Calculated properties

| compound | case | theory | remark | E_vac(P+ face) − E_vac(P− face) [eV] |
|---|---|---|---|---|
| a free-standing (111) film of 8 cation layers cut from polar orthorhombic (Pca21) ZrO2 | polar axis c, with 4 H2O taken up on each face and 1 × (H⁺ taken off on the positive face and H⁺ added on the negative face) per 46 Å² cell | LDA on r2SCAN+rVV10 geometries | not checked against measurements; some molecules are loosely bound and turn easily; sensitive to the arrangement of H | 0.92 |